Cu$_{2}$H$_{2}$KO$_{10}$S$_{2}$ (space group C2/m) / r2SCAN / principal EFG component V$_{zz}$ at the S site: 3.27 ×10²¹ V/m² / (V$_{xx}$ − V$_{yy}$)/V$_{zz}$ at the S site: 0.65 / magnitude of e²qQ/h at the S site: 5.49 MHz / highest ν$_{NQR}$(S): 2.93 MHz
C16H13NO6W (space group P-1) / r2SCAN+rVV10 / principal EFG component V$_{zz}$ at the N site: -3.80 ×10²¹ V/m² / (V$_{xx}$ − V$_{yy}$)/V$_{zz}$ at the N site: 0.32 / magnitude of e²qQ/h at the N site: 1.88 MHz / highest ν$_{NQR}$(N): 1.56 MHz / principal EFG component V$_{zz}$ at the W site: 5.15 ×10²¹ V/m² / (V$_{xx}$ − V$_{yy}$)/V$_{zz}$ at the W site: 0.99
Y8Ge3SeS4 (space group R-3m) / r2SCAN / principal EFG component V$_{zz}$ at the Ge site: 0.72 ×10²¹ V/m² / (V$_{xx}$ − V$_{yy}$)/V$_{zz}$ at the Ge site: 0.88 / magnitude of e²qQ/h at the Ge site: 3.41 MHz / highest ν$_{NQR}$(Ge): 0.531 MHz / principal EFG component V$_{zz}$ at the Se site: 3.23 ×10²¹ V/m² / (V$_{xx}$ − V$_{yy}$)/V$_{zz}$ at the Se site: 0.00
Nb$_{2}$PdTa$_{2}$ (space group Fmmm) / r2SCAN / principal EFG component V$_{zz}$ at the Ta site: 2.47 ×10²¹ V/m² / (V$_{xx}$ − V$_{yy}$)/V$_{zz}$ at the Ta site: 0.29 / magnitude of e²qQ/h at the Ta site: 189 MHz / highest ν$_{NQR}$(Ta): 40.2 MHz / principal EFG component V$_{zz}$ at the Nb site: 3.84 ×10²¹ V/m² / (V$_{xx}$ − V$_{yy}$)/V$_{zz}$ at the Nb site: 0.24
Al$_{3}$PdSc$_{3}$Sn$_{2}$ (space group P$\bar{6}$2m) / r2SCAN / principal EFG component V$_{zz}$ at the Sn site: -11.3 ×10²¹ V/m² / (V$_{xx}$ − V$_{yy}$)/V$_{zz}$ at the Sn site: 0.00
Ba2Co5P4 (space group C2/m) / r2SCAN / principal EFG component V$_{zz}$ at the Ba site: 6.87 ×10²¹ V/m² / (V$_{xx}$ − V$_{yy}$)/V$_{zz}$ at the Ba site: 0.90 / magnitude of e²qQ/h at the Ba site: 39.2 MHz / highest ν$_{NQR}$(Ba): 22.1 MHz
NbMoRh6 (space group P4/mmm) / r2SCAN / principal EFG component V$_{zz}$ at the Nb site: -0.68 ×10²¹ V/m² / (V$_{xx}$ − V$_{yy}$)/V$_{zz}$ at the Nb site: 0.00 / magnitude of e²qQ/h at the Nb site: 5.28 MHz / highest ν$_{NQR}$(Nb): 0.880 MHz / principal EFG component V$_{zz}$ at the Mo site: 0.75 ×10²¹ V/m² / (V$_{xx}$ − V$_{yy}$)/V$_{zz}$ at the Mo site: 0.00
Fe2TaSi (space group Cmcm) / r2SCAN / principal EFG component V$_{zz}$ at the Si site: 1.25 ×10²¹ V/m² / (V$_{xx}$ − V$_{yy}$)/V$_{zz}$ at the Si site: 0.42
BaC$_{2}$Ni (space group Amm2) / r2SCAN / principal EFG component V$_{zz}$ at the Ba site: -21.1 ×10²¹ V/m² / (V$_{xx}$ − V$_{yy}$)/V$_{zz}$ at the Ba site: 0.03 / magnitude of e²qQ/h at the Ba site: 121 MHz / highest ν$_{NQR}$(Ba): 60.3 MHz / principal EFG component V$_{zz}$ at the Ni site: 12.3 ×10²¹ V/m² / (V$_{xx}$ − V$_{yy}$)/V$_{zz}$ at the Ni site: 0.10
IrTiZn$_{2}$ (space group P2$_{1}$/m) / r2SCAN / principal EFG component V$_{zz}$ at the Ti site: 3.18 ×10²¹ V/m² / (V$_{xx}$ − V$_{yy}$)/V$_{zz}$ at the Ti site: 0.91 / magnitude of e²qQ/h at the Ti site: 19.0 MHz / highest ν$_{NQR}$(Ti): 3.71 MHz
TiNb(PO4)3 (space group R3c) / r2SCAN / principal EFG component V$_{zz}$ at the Ti site: 0.50 ×10²¹ V/m² / (V$_{xx}$ − V$_{yy}$)/V$_{zz}$ at the Ti site: 0.00 / magnitude of e²qQ/h at the Ti site: 3.00 MHz / highest ν$_{NQR}$(Ti): 0.644 MHz / principal EFG component V$_{zz}$ at the Nb site: 2.47 ×10²¹ V/m² / (V$_{xx}$ − V$_{yy}$)/V$_{zz}$ at the Nb site: 0.00
Ag$_{2}$La$_{5}$Ni (space group Pbam) / r2SCAN / principal EFG component V$_{zz}$ at the Ni site: -8.85 ×10²¹ V/m² / (V$_{xx}$ − V$_{yy}$)/V$_{zz}$ at the Ni site: 0.34 / magnitude of e²qQ/h at the Ni site: 34.7 MHz / highest ν$_{NQR}$(Ni): 17.7 MHz / principal EFG component V$_{zz}$ at the Ag site: -9.63 ×10²¹ V/m² / (V$_{xx}$ − V$_{yy}$)/V$_{zz}$ at the Ag site: 0.87
GdLu$_{3}$S$_{6}$ (space group P2$_{1}$/m) / r2SCAN / principal EFG component V$_{zz}$ at the Gd site: -3.18 ×10²¹ V/m² / (V$_{xx}$ − V$_{yy}$)/V$_{zz}$ at the Gd site: 0.86 / magnitude of e²qQ/h at the Gd site: 97.7 MHz / highest ν$_{NQR}$(Gd): 54.5 MHz
CrBr$_{3}$ (chromium(III) bromide) (space group R$\bar{3}$) / r2SCAN+U+rVV10 / principal EFG component V$_{zz}$ at the Cr site: 0.196 ×10²¹ V/m² / (V$_{xx}$ − V$_{yy}$)/V$_{zz}$ at the Cr site: 0.00 / magnitude of e²qQ/h at the Cr site: 0.710 MHz / highest ν$_{NQR}$(Cr): 0.355 MHz / principal EFG component V$_{zz}$ at the Br site: -28.4 ×10²¹ V/m² / (V$_{xx}$ − V$_{yy}$)/V$_{zz}$ at the Br site: 0.27
Ag$_{2}$CuF$_{6}$Mg (space group P2$_{1}$/c) / r2SCAN+U / principal EFG component V$_{zz}$ at the Mg site: 0.67 ×10²¹ V/m² / (V$_{xx}$ − V$_{yy}$)/V$_{zz}$ at the Mg site: 0.11 / magnitude of e²qQ/h at the Mg site: 3.23 MHz / highest ν$_{NQR}$(Mg): 0.966 MHz
F$_{6}$GaHgTl (space group P312) / r2SCAN / principal EFG component V$_{zz}$ at the F site: -7.91 ×10²¹ V/m² / (V$_{xx}$ − V$_{yy}$)/V$_{zz}$ at the F site: 0.86
PrRbSe$_{2}$ (space group R$\bar{3}$m) / r2SCAN+rVV10 / principal EFG component V$_{zz}$ at the Rb site: -4.07 ×10²¹ V/m² / (V$_{xx}$ − V$_{yy}$)/V$_{zz}$ at the Rb site: 0.00 / magnitude of e²qQ/h at the Rb site: 13.1 MHz / highest ν$_{NQR}$(Rb): 6.57 MHz / principal EFG component V$_{zz}$ at the Se site: 0.15 ×10²¹ V/m² / (V$_{xx}$ − V$_{yy}$)/V$_{zz}$ at the Se site: 0.00
Cm$_{4}$VO$_{4}$Se$_{4}$ (space group C2/m) / r2SCAN / principal EFG component V$_{zz}$ at the V site: -5.44 ×10²¹ V/m² / (V$_{xx}$ − V$_{yy}$)/V$_{zz}$ at the V site: 0.01 / magnitude of e²qQ/h at the V site: 6.84 MHz / highest ν$_{NQR}$(V): 1.47 MHz
Ba$_{3}$O$_{9}$Ru$_{2}$Sc (space group P$\bar{3}$m1) / r2SCAN / principal EFG component V$_{zz}$ at the Sc site: -0.11 ×10²¹ V/m² / (V$_{xx}$ − V$_{yy}$)/V$_{zz}$ at the Sc site: 0.00 / magnitude of e²qQ/h at the Sc site: 0.607 MHz / highest ν$_{NQR}$(Sc): 0.130 MHz
Cl$_{7}$Nb$_{3}$S (space group P3m1) / r2SCAN+rVV10 / principal EFG component V$_{zz}$ at the Nb site: -9.80 ×10²¹ V/m² / (V$_{xx}$ − V$_{yy}$)/V$_{zz}$ at the Nb site: 0.04 / magnitude of e²qQ/h at the Nb site: 75.8 MHz / highest ν$_{NQR}$(Nb): 12.6 MHz / principal EFG component V$_{zz}$ at the S site: -1.90 ×10²¹ V/m² / (V$_{xx}$ − V$_{yy}$)/V$_{zz}$ at the S site: 0.00
CaGe$_{2}$PdRh (space group I$\bar{4}$m2) / r2SCAN / principal EFG component V$_{zz}$ at the Ca site: -0.98 ×10²¹ V/m² / (V$_{xx}$ − V$_{yy}$)/V$_{zz}$ at the Ca site: 0.00 / magnitude of e²qQ/h at the Ca site: 0.967 MHz / highest ν$_{NQR}$(Ca): 0.207 MHz / principal EFG component V$_{zz}$ at the Rh site: -2.74 ×10²¹ V/m² / (V$_{xx}$ − V$_{yy}$)/V$_{zz}$ at the Rh site: 0.00
Ti2Mn3Al (space group P63/mmc) / r2SCAN / principal EFG component V$_{zz}$ at the Ti site: -0.98 ×10²¹ V/m² / (V$_{xx}$ − V$_{yy}$)/V$_{zz}$ at the Ti site: 0.85 / magnitude of e²qQ/h at the Ti site: 5.82 MHz / highest ν$_{NQR}$(Ti): 1.15 MHz / principal EFG component V$_{zz}$ at the Mn site: -3.03 ×10²¹ V/m² / (V$_{xx}$ − V$_{yy}$)/V$_{zz}$ at the Mn site: 0.18
AgGe$_{2}$SiSr$_{2}$ (space group Fmmm) / r2SCAN / principal EFG component V$_{zz}$ at the Si site: 2.16 ×10²¹ V/m² / (V$_{xx}$ − V$_{yy}$)/V$_{zz}$ at the Si site: 0.32
Au$_{2}$Mg$_{3}$Pd$_{2}$ (space group C2/m) / r2SCAN / principal EFG component V$_{zz}$ at the Pd site: -2.05 ×10²¹ V/m² / (V$_{xx}$ − V$_{yy}$)/V$_{zz}$ at the Pd site: 0.84 / magnitude of e²qQ/h at the Pd site: 32.7 MHz / highest ν$_{NQR}$(Pd): 8.88 MHz
NiCu2Zn9 (space group P-1) / r2SCAN / principal EFG component V$_{zz}$ at the Cu site: -0.99 ×10²¹ V/m² / (V$_{xx}$ − V$_{yy}$)/V$_{zz}$ at the Cu site: 0.63 / magnitude of e²qQ/h at the Cu site: 5.26 MHz / highest ν$_{NQR}$(Cu): 2.80 MHz
LaAgOS (lanthanum silver oxysulfide) (space group P4/nmm) / r2SCAN / principal EFG component V$_{zz}$ at the Ag site: -1.30 ×10²¹ V/m² / (V$_{xx}$ − V$_{yy}$)/V$_{zz}$ at the Ag site: 0.00 / principal EFG component V$_{zz}$ at the La site: 9.93 ×10²¹ V/m² / (V$_{xx}$ − V$_{yy}$)/V$_{zz}$ at the La site: 0.00 / magnitude of e²qQ/h at the La site: 49.5 MHz / highest ν$_{NQR}$(La): 10.6 MHz
InRh$_{4}$Sn$_{3}$Sr$_{2}$ (space group P$\bar{4}$m2) / r2SCAN / principal EFG component V$_{zz}$ at the Sr site: 1.58 ×10²¹ V/m² / (V$_{xx}$ − V$_{yy}$)/V$_{zz}$ at the Sr site: 0.10 / magnitude of e²qQ/h at the Sr site: 11.6 MHz / highest ν$_{NQR}$(Sr): 1.94 MHz / principal EFG component V$_{zz}$ at the In site: -0.92 ×10²¹ V/m² / (V$_{xx}$ − V$_{yy}$)/V$_{zz}$ at the In site: 0.00
F$_{6}$NaRuTl (space group P312) / r2SCAN / principal EFG component V$_{zz}$ at the Ru site: 25.1 ×10²¹ V/m² / (V$_{xx}$ − V$_{yy}$)/V$_{zz}$ at the Ru site: 0.08 / magnitude of e²qQ/h at the Ru site: 279 MHz / highest ν$_{NQR}$(Ru): 83.7 MHz / principal EFG component V$_{zz}$ at the F site: 13.7 ×10²¹ V/m² / (V$_{xx}$ − V$_{yy}$)/V$_{zz}$ at the F site: 0.33
MgPo$_{2}$Zn (space group I$\bar{4}$2d) / r2SCAN+rVV10 / principal EFG component V$_{zz}$ at the Mg site: 0.185 ×10²¹ V/m² / (V$_{xx}$ − V$_{yy}$)/V$_{zz}$ at the Mg site: 0.00 / magnitude of e²qQ/h at the Mg site: 0.893 MHz / highest ν$_{NQR}$(Mg): 0.268 MHz / principal EFG component V$_{zz}$ at the Zn site: -0.21 ×10²¹ V/m² / (V$_{xx}$ − V$_{yy}$)/V$_{zz}$ at the Zn site: 0.00
Ca$_{2}$CoIrO$_{6}$ (space group P$\bar{1}$) / r2SCAN+U / principal EFG component V$_{zz}$ at the Ca site: -2.86 ×10²¹ V/m² / (V$_{xx}$ − V$_{yy}$)/V$_{zz}$ at the Ca site: 0.48 / magnitude of e²qQ/h at the Ca site: 2.82 MHz / highest ν$_{NQR}$(Ca): 0.590 MHz / principal EFG component V$_{zz}$ at the Co site: 9.15 ×10²¹ V/m² / (V$_{xx}$ − V$_{yy}$)/V$_{zz}$ at the Co site: 0.30
AuCa$_{2}$Ge$_{4}$Zn$_{3}$ (space group P$\bar{4}$m2) / r2SCAN / principal EFG component V$_{zz}$ at the Ca site: 0.64 ×10²¹ V/m² / (V$_{xx}$ − V$_{yy}$)/V$_{zz}$ at the Ca site: 0.18 / magnitude of e²qQ/h at the Ca site: 0.632 MHz / highest ν$_{NQR}$(Ca): 0.135 MHz
Cl$_{6}$KTl$_{2}$Y (space group P2$_{1}$/c) / r2SCAN+rVV10 / principal EFG component V$_{zz}$ at the K site: 1.06 ×10²¹ V/m² / (V$_{xx}$ − V$_{yy}$)/V$_{zz}$ at the K site: 0.28 / magnitude of e²qQ/h at the K site: 1.55 MHz / highest ν$_{NQR}$(K): 0.783 MHz / principal EFG component V$_{zz}$ at the Tl site: 4.04 ×10²¹ V/m² / (V$_{xx}$ − V$_{yy}$)/V$_{zz}$ at the Tl site: 0.66